DFT results

When MoH2(ads) → MoH(ads) + H(ads) on the Mo(111) surface is calculated with r²SCAN+rVV10//rev-vdW-DF2 (remark: the same calculation in rev-vdW-DF2 missed its lab check), the ETS − EIS, with the adsorbed reactant as initial state is 0.35 eV.

When an In atom (bonded to 6 O at 2.09 to 2.31 Å) in amorphous InGaZnO4 quenched at 3 K/ps (pristine structure from quench run 2) is calculated with HSE06 on r²SCAN geometries (remark: such values missed their lab check, which had only other elements; a learned potential made the glass), the ¹¹⁵In NMR quadrupolar coupling parameter C_Q is -194 MHz.

When interstitial H at the coincidence interface of B20 CoSi(001) with Ti-terminated TiN(111) (one solute atom per 1.15 nm², matched at 6:15 surface cells, rotated by 0°, TiN strained by 1.5% and -2.4%) is calculated with GGA-PBEsol (remark: the same calculation in r2SCAN missed its lab check; an idealized interface, with no sites tried inside the TiN; the interface was relaxed in a higher electronic state; the conductor would break within itself first), the Rice-Wang change in work of separation per solute atom, solute on the CoSi fracture surface (negative if embrittling) is 0.01 eV.

We ran HSE06 on r²SCAN+rVV10 geometries on vacancy-compensated Gd-doped ZrO2 in the antipolar Pbca structure, 6.25% Gd on cation sites, 1.56% V_O on O sites (epitaxially strained to the (111) plane of the polar phase at +2% biaxial strain, in its own lowest-energy orientation, single Zr30Gd2O63 SQS) (remark: not checked against measurements; 4f levels left out) and found that its energy of the highest filled state with respect to the polar Pca2_1 film's, with the anions as the alignment reference is -0.07 eV and its conduction-band offset relative to the polar Pca21 film (anion-aligned) is -0.04 eV.

We ran transition-state theory on r²SCAN+rVV10 on the reaction [S]* + HfCl4 → Cl* + [S]HfCl3* at a full inhibitor layer of benzenethiol (bound by PhSH → C6H5* + S* + ½ H2; 2.0 per nm²) on bare tungsten(110) (1.48 nm² supercell, gas pressure 10 Pa) (remark: not checked against measurements; with estimated vibrations) and found that its log10 of the prefactor of the reaction from the adsorbed state in s⁻¹ at 250 °C is 13.1 and its base-10 logarithm of the unimolecular rate constant from the adsorbed state in s⁻¹ at 250 °C is 11.3.

We ran transition-state theory with Eckart tunneling on CCSD(T)//ωB97X-D3(BJ) on the homogeneous gas reaction in which SiHCl3 and AlH(CH3)2 swap ligands to yield SiH2Cl2 and Al(CH3)2Cl (remark: not checked against measurements; overstated, as the saddle lies below the reactants) and found that its log10 of the high-pressure-limit rate constant (cm³ molecule⁻¹ s⁻¹) at 100 °C is -15.9, its log10 of the high-pressure-limit rate constant (cm³ molecule⁻¹ s⁻¹) at 200 °C is -15.7, its log10 of the high-pressure-limit rate constant (cm³ molecule⁻¹ s⁻¹) at 300 °C is -15.5 and its log10 of the high-pressure-limit rate constant (cm³ molecule⁻¹ s⁻¹) at 400 °C is -15.4.

We ran ωB97M(2)//PBE0-D3(BJ) on the gas-phase reaction SnMe3(SiMe3) → SnMe3 + SiMe3 and found that its bond dissociation enthalpy, ΔH_298 is 288.6 kJ mol⁻¹.

When the gas-phase dissociative ionization e⁻ + Si(OH)3(OEt) → Si(OH)2(OEt) + OH⁺ + 2 e⁻ is calculated with PBE0-D3(BJ)//ωB97X-D3(BJ) (remark: not checked against measurements), the minimum energy thermochemically required for the reaction at 0 K is 18.58 eV.

When the aqueous oxidation of the Si-Si bond of SiHF-Si on an edge of a ten-atom cage cut from silicon and capped with H, as on a (100) face (a cluster model of silicon) by peracetic acid (with 3 extra water molecules treated explicitly, 1 mol L⁻¹ etchant, oxidation via a multistep mechanism) is calculated with PBE0-D3(BJ)/SMD//B3LYP-D4 (remark: this method missed its lab check; a structure keeps a stray imaginary mode), the Gibbs free energy of TS2 (Si–O bond formation, Si–Si and O–O bond cleavage, 2 H transfers) relative to the separated reactants at 25 °C is 60.5 kJ mol⁻¹.

When gaseous BiS⁺ (singlet, cation of: bismuth monosulfide) is calculated with ωB97X-D3(BJ), the Bi-S internuclear distance is 2.187 Å.

We ran RPBE ΔSCF on r²SCAN+rVV10 geometries on a surface Co atom (bonded to 9 Co, and to 2 C and Co of the adsorbate; 0.3 Å above the adsorbate-free surface's top heavy atom) beside reacted CoCp2 (split into C10H8Co (on Co) and 2 × H (on Co)) on clean (0001) surface of cobalt (areal coverage of 1.19 per square nanometer) (remark: its lab check passed, but had no case like this; its calibration, in a metal, may not carry over; other products may be lower; about the mean of a spin-split line) and found that its Co 2p3/2 binding energy (referenced to the Fermi level, calibrated to one measured line) is 778.04 eV.

When an In atom (bonded to 6 O at 2.12 to 2.57 Å) in In-Ga-Zn oxide (amorphous, 1:1:4 metal atomic ratio) (pristine structure from quench run 4) is calculated with r²SCAN (remark: such values missed their lab check, which had only other elements; a learned potential made the glass), the ¹¹⁵In NMR quadrupolar coupling parameter C_Q is 236 MHz and the electric field gradient asymmetry parameter is 0.43.

When a free-standing 1.03 nm diameter [001] nanowire of WSi2 in I4/mmm (48 atoms per repeat, as W16Si32) is calculated with r²SCAN (remark: this method missed its lab check on elements' work functions), the work function is 4.51 eV.

We ran scalar-relativistic r²SCAN on an isolated system of one neutral argon atom and one neutral zinc atom (positive sign corresponds to δ+ on Zn, lowest electronic state obtained) and found that its dipole at 0.2 Å internuclear separation is 0.38 D, its dipole at 0.25 Å internuclear separation is -5.03 D, its dipole at 0.3 Å internuclear separation is -5.13 D, its dipole at 0.35 Å internuclear separation is -5.38 D, its dipole at 0.4 Å internuclear separation is -3.72 D and its dipole at 0.45 Å internuclear separation is -3.57 D.

We ran HSE06-D3(BJ)//r²SCAN+rVV10 on the etch step H(g) → H (on the site's own Si), with the surface's Ge-Si parted (the first reaction of H• near the Si-Ge dimer bond of (*Ge)2(*GeH)SiH; Ge in place of three of the site's Si neighbours) on Si(100)-(2×1):H with one H on each dimer atom (1.18 nm² surface cell) (remark: not checked against measurements) and found that its reaction energy from the separated reactants to the product is -1.07 eV.

When the decomposition AlCl3I* → AlCl2I* + Cl* over Al-terminated γ-TiAl(110) is calculated with harmonic transition-state theory on RPBE//rev-vdW-DF2 (remark: only an estimate, as no saddle converged), the log10 of the forward rate coefficient in s⁻¹ at 200 °C is 4.3, the log10 of the forward rate coefficient in s⁻¹ at 300 °C is 5.7, the log10 of the forward rate coefficient in s⁻¹ at 400 °C is 6.6 and the lg(k_rev/s⁻¹) at 300 °C, site-normalised, unit coverages is 2.8.